Calculated properties

[PBEsol] HfMoN2 (P-6m2): ΔHf = -1.07 eV atom⁻¹